orthorhombic BiICl<sub>2</sub> (Cmcm) / HSE06 hybrid DFT / theoretical least direct gap 2.98 eV / theoretical band gap with spin-orbit coupling 2.08 eV
cubic Sr<sub>2</sub>TiGeO<sub>6</sub> (Fm-3m) / HSE06 hybrid DFT / theoretical least direct gap 4.41 eV / theoretical band gap with spin-orbit coupling 4.39 eV
orthorhombic NbV<sub>2</sub>Se<sub>3</sub> (Cmcm) / r2SCAN+rVV10 / theoretical least direct gap 0.74 eV
orthorhombic Mg<sub>3</sub>VN<sub>2</sub>Se<sub>2</sub> (Pca2<sub>1</sub>) / r2SCAN+rVV10 / theoretical least direct gap 0.43 eV
tetragonal CaCuO<sub>2</sub> (P4/mmm) / HSE06 hybrid DFT / theoretical least direct gap 3.08 eV / density 4.79 g/cm³
Ba2NiAlN3 (Pmc21) / r2SCAN meta-GGA / theoretical least direct gap 0.65 eV
FeTiO3F (P21) / r2SCAN+U / theoretical least direct gap 2.63 eV
monoclinic BiScTe<sub>3</sub> (P2<sub>1</sub>/m) / r2SCAN+rVV10 / theoretical least direct gap 1.14 eV